DFT results

trigonal Ga₂TeSe [No. 156], +1.6% biaxial strain in the (0001) plane; r²SCAN+D3(BJ); volume 28.0 Å³/atom
cubic caesium hexafluoronickelate(IV) (Cs₂NiF₆) [No. 225]; CHGNet 0.3.0 (machine-learned potential); shear modulus (Hill average) 3.35 GPa; Young's modulus (Hill average) 9.40 GPa; elastic constant C11 18.51 GPa; elastic constant C12 14.82 GPa; elastic constant C44 5.00 GPa; Poisson's ratio (Hill average) 0.402